{"compound": "indium orthovanadate", "space_group": "I41/amd", "system": "negative charge carriers (e⁻)", "method": "HSE06 + SOC", "Seebeck coefficient at 900 K (doping 1e+18 per cm³) [μV/K]": -794, "Seebeck coefficient at 900 K (doping 1e+19 per cm³) [μV/K]": -595, "Seebeck coefficient at 900 K (doping 1e+20 per cm³) [μV/K]": -397, "Seebeck coefficient at 900 K (doping 1e+21 per cm³) [μV/K]": -201}
{"compound": "BOS", "space_group": "P1", "method": "r²SCAN + SOC", "remark": "The undoped crystal's own electrons and holes change the coefficient by 10 μV/K or more up to 10¹⁸ per cm³ at 900 K, and the second set's often at heavier doping and lower temperature too. Those values hang on the gap, and on giving electrons and holes the same relaxation time. r2SCAN usually makes a gap too narrow. HSE06 gives these bands a gap of 2.17 eV", "undoped Seebeck coefficient (900 K) [μV/K]": -474}